First-principles data

At the ωB97M-V/SMD//B3LYP-D4 level, the aqueous cleavage of the Si-C bond of Si(OSiH3)3-CH3 (a cluster model of a low-k organosilicate) by water (helped by ethylenediamine) (3 further explicit waters, etchant at 1 mol/L, associative path) (remark: this method missed its lab check) shows an electronic complexation energy (reactant complex minus separated reactants) of -32.8 kJ/mol, an electronic energy of the first saddle point (Si–O bond making with H transfer) relative to the separated-reactant asymptote of 4.0 kJ/mol, an adduct-intermediate electronic energy measured from the reactants at infinite separation of -28.8 kJ/mol, an electronic energy of TS2 (Si-C bond cleavage and H transfer) relative to the separated reactants of 91.7 kJ/mol and an E_el(product complex) − E_el(separated reactants) of -139.9 kJ/mol.
According to ωB97M-V/C-PCM//B3LYP-D4, the aqueous cleavage of the Si-O bond of Si(CH2NH2)(OH)2-OSiH3 (a cluster model of a low-k film or a silane's monolayer) by acid hydrolysis with H3O⁺ (1 M etchant, 3 more waters treated explicitly, associative channel) (remark: this method missed its lab check) has a largest free energy barrier at 25 °C measured from the reactants or any preceding minimum of 77.7 kJ/mol and a base-10 logarithm of the per-bond Eyring rate in s⁻¹ at 25 °C and an etchant concentration of 1 mol L⁻¹ of -0.8.
At the rev-vdW-DF2//r2SCAN+rVV10 level, CO2 on an a-InGaZnO4 surface with an OH density of 6.9 nm⁻² (coverage 0.86 × 10¹⁴ cm⁻², molecular state) (remark: not checked against measurements; one small patch, and a learned potential made the glass; the surface is metastable, as it has a lower form; at best metastable, as a reacted form is lower in r2SCAN+rVV10; a bond of the surface opens) shows an adsorption energy E_ads (negative = exothermic) of -0.63 eV.
At the r2SCAN+rVV10 level, the reaction Ge-H* + AsH3 → Ge-AsH2* + H2 on Si0.5Ge0.5(100)-2×1 surface with one hydrogen atom bonded to each end of every dimer (lateral cell area: 1.22 nm²) (remark: this method missed its lab check on barriers; one random arrangement of the alloy) shows a barrier height measured from the adsorbed state of 1.88 eV and an E_TS relative to the separated reactants of 1.66 eV.
According to a collision-limit estimate on ωB97M(2)//PBE0-D3(BJ) with Lindemann falloff, the gas-phase reaction Al(CH3CH(CH2)CH3)2(CH2CHCH2) → Al(CH3CH(CH2)CH3)(CH2CHCH2) + CH3CH(CH2)CH3 (remark: not checked against measurements) has a log10 of the upper-bound rate coefficient in s⁻¹ (300 °C, 100 Pa N2 buffer gas) of -8.5.
At the PBEsol on r2SCAN geometries level, an extra Al atom in porous organosilicate glass (SiCOH) with two methyl groups to three Si (charge +2, Fermi level at mid-gap, mean over cells' lowest sites) (remark: not checked against measurements; the glass is a bond-switching model) shows a dissolution energy relative to bulk Al of 3.65 eV and a solution energy referenced to the isolated Al atom of -0.16 eV.
According to r2SCAN+rVV10//rev-vdW-DF2, the reaction CH3CCH* → CH3CC* + H* on Si-terminated tetragonal MoSi2(112) (remark: the same calculation in rev-vdW-DF2 missed its lab check) has a forward activation barrier from the adsorbed reactant of 0.95 eV and a transition-state energy relative to the gas-phase reactant of -1.39 eV.
According to rev-vdW-DF2, the reaction Al(CH3CH(CH2)CH3)* + H* → Al* + CH3CH(CH3)CH3* on Al/Co-terminated CoAl(110) has a d_TS(Al-C), breaking bond of 2.21 Å, a d(C–H) at the transition state for the incipient bond of 1.43 Å, a rigid-slab imaginary frequency at the first-order saddle point, given as a positive number of 1245 cm^-1, a net Bader charge of the adsorbate at the transition state of 0.75 e and an E_ZPE(TS) − E_ZPE(IS) of -0.03 eV.
According to r²SCAN, a Zn atom (bonded to 4 O; 3.57 Å from the defect) at interstitial H (charge -1; as H on metal; nearest metals In at 1.8 Å, In at 2.3 Å, In at 2.4 Å, Zn at 2.7 Å and In at 3.4 Å) in amorphous mixed oxide of indium, gallium and zinc in the atomic proportions 5:1:3 (remark: not checked against measurements; a learned potential made the glass; usually not the lowest form at this charge; includes a lasting rearrangement of the glass; without the cell's charged background, about 0.2 eV higher per unit of positive charge; with the core hole its sign may differ) has an initial-state zinc 1s core-electron binding energy minus its mean value in the film without defects of -0.14 eV and an initial-state Zn 1s core-level shift (CLS) from the same atom's binding energy in the pristine structure of -0.03 eV.
At the ωB97M-V//ωB97X-D3(BJ) level, the gas-phase dissociation Rh(MeCp)(CO)⁺ → Rh(CO) + MeCp⁺ (remark: not checked against measurements; a ground state's spin is unsure) shows a dissociation energy at 0 K of 4.25 eV.
At the optB88-vdW//rev-vdW-DF2 level, the loss of one F atom from adsorbed AlFI to the Al/Ir-terminated IrAl(110) surface, leaving AlI* and F* (remark: this method puts whole depositions too far uphill) shows a ΔE of reaction with adsorbates at infinite separation of 0.79 eV.
According to r2SCAN + transition-state theory with r2SCAN vibrations, a V_Cu center in orthorhombic Cu3Al (space group Pmmn) (axes labelled so that a is shorter than b) (remark: this method missed its lab check on diffusion in compounds) has a log10 of the defect diffusion coefficient along the b axis in cm²/s at 300 °C of -9.1.
According to PBEsol on rescaled r2SCAN geometries, the Si-F complex formed by replacing two Cu atoms with one Si and one F in cubic Cu (space group Fm-3m) (108-atom host supercell) (remark: not checked against measurements; only an order of magnitude, with no vibrational entropy) has a log₁₀ K_pair at 100 °C (dilute-limit equilibrium ratio of pair concentration to the product of isolated-solute concentrations, all per host atom) of 1.2 and a log₁₀ K_pair at 400 °C (dilute-limit equilibrium ratio of pair concentration to the product of isolated-solute concentrations, all per host atom) of 0.6.
At the r2SCAN+rVV10 level, Ti-doped rocksalt Al0.75Sc0.25N with Ti on 18.8% of cation sites and charge-compensating cation vacancies on 6.25% (no applied stress, one SQS realization with cell contents Al24Sc12Ti9N48) shows an effective number of nearest neighbors of N of 5.3 and an average bond length of N of 2.078 Å.
At the PBE0-D3(BJ)/SMD//B3LYP-D4 with no outer waters level, Cl⁻ coordination to aqueous [Pd(H2O)4]²⁺ forming [PdCl(H2O)3]⁺ and releasing H2O (remark: the same calculation in ωB97M-V/SMD missed its lab check; the method's mean absolute error on like measurements is 8.8 log units) shows a log₁₀ K_bind (25 °C) of 18.0.
According to B3LYP-D4/C-PCM with no outer waters, aqueous [Bi(NH3)2(H2O)6]³⁺ (dodecahedral, singlet) has an O-H bond distance (most positive H) of 0.972 Å, an E_ZPE of 576.8 kJ/mol and a coordination number of bismuth of 8.
At the RPBE on rescaled r2SCAN geometries level, an unsupported 1.78-nm-thick nanosheet with (111) faces, made of cubic Ir (space group Fm-3m) (thickness: 8 atomic layers, adsorbate: N (ordered, top side only), coverage: 7.8 atoms/nm²) (remark: this method missed its lab check on elements' work functions) shows a (Φ_top + Φ_bottom)/2 of 5.71 eV.
According to r2SCAN ΔSCF, a Zn atom (neighbours O at 1.96, 2.01 and 2.06 Å; H at 1.65 Å; nearest metal Zn at 2.91 Å; 1.65 Å from the defect) at interstitial H (charge -1; as H on metal; nearest metals Zn at 1.6 Å, Zn at 1.9 Å, Zn at 2.6 Å, Zn at 2.8 Å and Zn at 2.9 Å) in amorphous mixed oxide of indium, gallium and zinc in the atomic proportions 1:1:4 (remark: not checked against measurements; a learned potential made the glass; usually not the lowest form at this charge; includes a lasting rearrangement of the glass; without the cell's charged background, about 0.2 eV higher per unit of positive charge) has a Zn 2p chemical shift in binding energy, referenced to the average of all Zn sites in the defect-free film of 0.26 eV.
According to RPBE//rev-vdW-DF2, the formation of SiBr2N(CH3)2* and an adsorbed bromine atom from SiBr3N(CH3)2* on silicon-terminated C49-type TiSi2(021) (Miller indices for a < c < b) (remark: the reactant is unbound in this method, so this means little) has a forward activation barrier from the adsorbed reactant of 0.68 eV.
At the rev-vdW-DF2//r2SCAN+rVV10 level, the etch step (*O)Si(OH)3 + H2O(g) + NH3(g) → *OH + NH3(g) + Si(OH)4(g) (H2O breaking the last Si-O back bond, with NH3 as the proton's relay; once the site has reacted with 2 H2O) on single-silanol-terminated (101) surface of α-cristobalite SiO2 with a hydroxyl density of 4.9 nm⁻² (periodic slab with a lateral area of 1.63 nm²) (remark: not checked against measurements) shows a combined adsorption energy E_ads of both molecules in the pre-reaction complex (negative if favourable) of -1.28 eV, a net energy change from isolated reactants to isolated products of 0.61 eV, an energy of the adsorbed products relative to the separated reactants of -0.97 eV and a product desorption energy (total for both gas molecules) of 1.58 eV.
According to HSE06, a Si dangling bond (backed by two N and one O) near the interface of Si4O5N2 on Si(001) (4.1 Å into the amorphous Si4O5N2 from interface 1, total charge 0, reaction: Si-H + HF → Si-F + H2) (remark: one path at one site in one model; an end point may not be fully relaxed; more than one step, with one saddle converged; the path dips below its end; the products have a lower arrangement; not checked against measurements) has a reverse reaction barrier of 1.85 eV.
According to scalar-relativistic r2SCAN, the Ca + Ti system (two neutral atoms in free space) (lowest-energy state found, ratio of the interatomic potential to the unscreened nuclear repulsion) (remark: not checked against measurements; r2SCAN's free Ti atom has a configuration that isn't the lowest in CCSD(T)) has a Coulomb screening factor for atoms 1.4 Å apart of 0.00331, a Coulomb screening factor for atoms 1.5 Å apart of 0.00229, a Coulomb screening factor for atoms 1.6 Å apart of 0.00158, a Coulomb screening factor for atoms 1.8 Å apart of 0.000692, a Coulomb screening factor for atoms 2 Å apart of 0.000245 and a Coulomb screening factor for atoms 2.2 Å apart of -4.52e-06.
At the r2SCAN+rVV10 level, a 4-atom Ta cluster on bare θ-TaN(0001), ending in Ta (lowest form found, unreacted with the surface) (remark: this method missed its lab check; the program warned about an electronic state; the slab's magnetism may be an artefact) shows an E_b/n relative to isolated adatoms (positive = attractive) of 0.54 eV, a binding energy of one atom to the rest of the adsorbed cluster, relative to an isolated adatom (positive if bound) of 0.84 eV, a formation energy per metal atom (reference: bulk metal) of 0.72 eV, an energy released per atom on forming the adsorbed cluster from free gas-phase atoms (positive if exothermic) of 7.59 eV and a ΔE of fission into supported clusters of size 2 and 2 of 0.84 eV.
At the r2SCAN+rVV10 level, pseudomorphic Co on Ag(111) shows a misfit strain ε_m of the film, referenced to its own hcp (0001) (tensile positive) of 17.0 %.
According to RPBE//rev-vdW-DF2, the CH2CHCHCH* + O* → CH2CHCCH* + OH* step on the (10-15) surface of Ru has an activation barrier with respect to the separately adsorbed reactants of 1.71 eV.
At the transition-state theory on HSE06-D3(BJ)//r2SCAN+rVV10 level, the reaction SiHCl3(g) → SiHCl2* + Cl* (dissociative adsorption; the two halves go to the two atoms of one dimer) at whichever two nearby dimer atoms give the lowest path (bare Si and bare Si) on clean Si(001)-2×1, calculated in a cell of four dimers (1.18 nm² cell) (remark: r2SCAN+rVV10 missed its lab check on barriers) shows a log10 of the gas-surface reaction rate in s⁻¹ per free site at a reactant gas pressure of 1 Torr and 400 °C of 3.7, a log10 of the gas-surface reaction rate in s⁻¹ per free site at a reactant gas pressure of 1 Torr and 600 °C of 3.2, a log10 of the gas-surface reaction rate in s⁻¹ per free site at a reactant gas pressure of 1 Torr and 800 °C of 2.9, a log10 of the gas-surface reaction rate in s⁻¹ per free site at a reactant gas pressure of 1 Torr and 1000 °C of 2.7, a log10(k/s⁻¹) from the adsorbed state at 400 °C of 11.1 and a log10(k/s⁻¹) from the adsorbed state at 600 °C of 11.2.
According to PBEsol on HSE06 geometries, a Cu_Ti center in rutile TiO2 (charge -1, spin 1, about D2h symmetry, nucleus: Ti with 6 O at 1.92 to 2.00 Å, 3.54 Å from the atom with the most spin, mean of 4 alike) (remark: not checked against measurements) has a ⁴⁷Ti QCC of -17.7 MHz.
According to B3LYP-D4/C-PCM with no outer waters, [Ce(SO4)2(H2O)5]⁰(aq) (distorted capped square antiprismatic, singlet, ligand bound by 4 sulfuryl O; ligand, in any protonation state: sulfate) has a maximum harmonic vibrational wavenumber of 3826 cm^-1.
At the LDA on r2SCAN geometries level, the γ-line for a rigid shift of 1/6[11-2] on the (111) plane of cubic InSb (space group F-43m) (glide set, 3% compressive strain normal to the slip plane, including the work done against the constant normal stress) (remark: not checked against measurements) shows an unstable stacking energy, atoms relaxed only perpendicular to the fault plane of 1049 mJ/m² and a generalised stacking fault energy at complete slip, with relaxation restricted to the normal direction of 43.2 mJ/m².
According to vdW-DF2, CoCp(CO)2 adsorbed on bare W(110) (coverage 0.88 × 10¹⁴ cm⁻², molecular state) (remark: the same calculation in r2SCAN+rVV10 missed its lab check; at best metastable, as a reacted form is lower in r2SCAN+rVV10) has an adsorption energy E_ads (negative = exothermic) of -2.02 eV.
At the PBE0-D3(BJ)//ωB97X-D3(BJ) level, gaseous Zr(NMe2) (name: (dimethylamido)zirconium) (remark: not checked against measurements; not a one-electron transition, so may not be a spectrum's first strong band) shows an anion VDE of 0.63 eV.
At the r²SCAN level, a C_i center in cubic Pd (space group Fm-3m) (most favorable position, C 6-fold coordinated by Pd) (remark: run without spin, though r2SCAN would give the crystal moments) shows a C vibrational energy ħω (lowest of three modes, frozen host lattice) of 62 meV, an intermediate ħω of the three localized C modes in a rigid host lattice of 62 meV and an energy of the highest of the three local vibrational modes of C in a frozen host lattice of 62 meV.